Computed values

## CrMnNb₂ [#225], +2% [001] uniaxial strain
PET-OMat-S (machine-learned potential) results
min. optical phonon freq. at Γ (imag. as negative): 211.0 cm⁻¹

## Al₂LiNbO₆ [#146]
HSE06+BSE results
Eb (lowest direct exciton): 1.134 eV
spectral position of the lowest-energy bright exciton: 4.183 eV
real part of the complex refractive index at 589 nm with excitonic effects: 2.109